Calculated properties

vacuum-separated HfO₂ (100) slab containing 6 cation planes and constructed from the non-centrosymmetric orthorhombic structure (space group Pca2_1), polar axis c, 1×2 cell, bare, doped with 2 N for O and 1 O vacancy per 51 Å² cell, dopants in the outermost cation layer by PBEsol on r2SCAN+rVV10 geometries (remark: not checked against measurements; the doped film is only metastable) => solution energy with NH₃ consumed and H₂O released 2.582 eV per N, Δ(E_vac,near − E_vac,far) on doping (faces near to and far from the dopants) -0.27 eV
vacuum-separated Hf₀.₅Zr₀.₅O₂ (100) slab containing 6 cation planes and constructed from the non-centrosymmetric orthorhombic structure (space group Pca2_1), polar axis c, Hf and Zr in alternate planes, 1×2 cell, bare, doped with 2 N for O and 1 O vacancy per 51 Å² cell, dopants in the middle layers by r2SCAN+rVV10 (remark: not checked against measurements; the doped film is only metastable) => solution energy with NH₃ consumed and H₂O released 3.351 eV per N